First-principles data

Mo3Al4Si2 [C2] was studied in DFT-r2SCAN, where its ΔE_f equals -0.3 eV atom⁻¹.
Within HSEsol, Sr7Mo4O19 [C2/m] is found to have a ΔE_f of -2.7 eV atom⁻¹.
Within r²SCAN+U, NiCoV4O12 [C2] is found to have a ΔE_f of -2.1 eV atom⁻¹.
LaSiO3F [P-62c] was studied in DFT-r2SCAN, where its ΔE_f equals -3.6 eV atom⁻¹.
Y2GeTe4 [C2/m] was studied in r²SCAN+rVV10, where its ΔE_f equals -1.2 eV atom⁻¹.
Within DFT-r2SCAN, LiSbTeO6 [P-31c] is found to have a ΔE_f of -1.4 eV atom⁻¹.
Within DFT-r2SCAN, In3AlO6 [R3] is found to have a ΔE_f of -2.2 eV atom⁻¹.
MgGeTeO6 [P312] was studied in DFT-HSE06, where its ΔE_f equals -1.7 eV atom⁻¹.
K2AuP [Cmcm] was studied in DFT-r2SCAN, where its ΔE_f equals -0.6 eV atom⁻¹.
HgInPSe [R3m] was studied in DFT-r2SCAN, where its ΔE_f equals -0.3 eV atom⁻¹.
Within DFT-r2SCAN, Ca2Zn17 [R-3m] is found to have a ΔE_f of -0.2 eV atom⁻¹.
Within revTPSS, Ti3PbO [Cmcm] is found to have a ΔE_f of -1.1 eV atom⁻¹.
Ba2CuZn [P6_3/mmc] was studied in rev-vdW-DF2, where its ΔE_f equals -0.2 eV atom⁻¹.
MnPtSO6 [P-31c] was studied in r²SCAN+U, where its ΔE_f equals -1.2 eV atom⁻¹.
Within DFT-r2SCAN, Sc5MoN6 [C2/m] is found to have a ΔE_f of -1.9 eV atom⁻¹.
Within DFT-r2SCAN, Ni5Si3 [P63/mcm] is found to have a ΔE_f of -0.5 eV atom⁻¹.
AgCu2PS4 [Pmn2_1] was studied in DFT-r2SCAN, where its ΔE_f equals -0.3 eV atom⁻¹.
Within optB86b-vdW, ZrOTe [P4/nmm] is found to have a ΔE_f of -2.3 eV atom⁻¹.
Within DFT-r2SCAN, Li2Ni3F8 [C2/m] is found to have a ΔE_f of -2.5 eV atom⁻¹.
Zr6PdZn [Pm-3] was studied in DFT-PBEsol, where its ΔE_f equals -0.2 eV atom⁻¹.
Within DFT-r2SCAN, Ga2Ge2O7 [P2_1/c] is found to have a ΔE_f of -1.9 eV atom⁻¹.
DyCo2Ge2 [I4/mmm] was studied in DFT-r2SCAN, where its ΔE_f equals -0.6 eV atom⁻¹.
Within r²SCAN+rVV10, AgSn2As3 [Cc] is found to have a ΔE_f of 0.0 eV atom⁻¹.
La2Ni5Cu12 [R-3m] was studied in DFT-r2SCAN, where its ΔE_f equals -0.1 eV atom⁻¹.